Simulation summary

Ta6Cr5Mn [Immm, orthorhombic], (001)-oriented surface, 13.0 Å slab; HISS; calculated electronic band gap 0.00 eV
Ca2LaZn3 [P4/mmm], (110) surface, 10.2 Å film; DFT (PBEsol); workfunction 2.97 eV